Computed values

We ran HSE06 on a pair made of N on a lattice site and Si on a lattice site in diamond (C) (charge 0, spin 1/2, about Cs symmetry, nucleus: C with 4 C at 1.53 to 1.55 Å, 2.34 Å from the atom with the most spin, mean of 2 alike) and found that its isotropic HFCC for ¹³C is 38.8 MHz, its b(¹³C) (where A∥ = a + 2b) is 3.34 MHz, its Voronoi spin population of the atom is 0.032 electrons, its s-orbital spin population in the atom's PAW sphere is 0.005 electrons and its spin-up minus spin-down p occupation in the atom's PAW sphere is 0.015 electrons.
We ran r2SCAN on HSE06 geometries on the Rh interstitial in 4H-SiC (4H polytype, charge +2, spin 1/2, about Cs symmetry, nucleus: C with 4 Si at 1.86 to 2.01 Å and 1 Rh at 2.22 Å, 2.22 Å from the atom with the most spin) (remark: in a test radical the isotropic part was over 25% off the all-electron value) and found that its isotropic HFCC for ¹³C is 49.3 MHz and its b(¹³C) (where A∥ = a + 2b) is 6.93 MHz.